Simulation summary

| Crystal | System | Method | Remark | Result |
|---|---|---|---|---|
| aqueous cleavage of the In-O bond of In(OH)2(H2O)-OGa(OH)2(H2O) (a cluster model of an oxide of In, Ga, Zn or Sn, such as IGZO or ITO) by oxalic acid | 3 additional explicit water molecules, 1 M etchant, pathway in which the metal first binds the incoming group | PBE0-D3(BJ)/SMD//B3LYP-D4 | this method missed its lab check; no saddle was found, so a constrained structure stands in for it; includes the metal's uptake of water; the metal may hold too few waters; forms with a further bridge, which can be much lower, were left out | ΔG‡(TS2) with respect to the separated reactants for In–O bond formation at 25 °C -50.8 kJ/mol |
| unsupported 5-cation-layer HfO2 (111) slab cleaved from the monoclinic P21/c phase | 2x1 slab supercell without adsorbates | one-shot HSE06 on r²SCAN+rVV10 orbitals and geometries | not checked against measurements; the k-mesh can miss a band edge | electron affinity from the bulk CBM, averaged over both surfaces 2.34 eV |
| 4H-silicon carbide | interstitial F atom adjacent to an interstitial F atom (F_i–F_i), 4H polytype, charge -1, spin 1/2, about Cs symmetry, nucleus: C with 4 Si at 1.85 to 1.89 Å, 2.65 Å from the atom with the most spin, mean of 2 alike | PBEsol on HSE06 geometries | this charge is never the stable one | isotropic ¹³C hyperfine coupling constant 25.5 MHz; axial component b of the carbon-13 hyperfine tensor (A∥ = a + 2b) 3.96 MHz; site spin magnetisation (Voronoi-cell integration) 0.040 electrons |
| the reaction SiI3N(C(CH3)(NCH(CH3)2))(CH(CH3)2)* → SiI2N(C(CH3)(NCH(CH3)2))(CH(CH3)2)* + I* on Si-terminated NiSi2(111) | - | rev-vdW-DF2 | not checked against measurements; a lower, chelated state may have been missed | reaction energy E_rxn, non-interacting separate adsorbates -1.58 eV |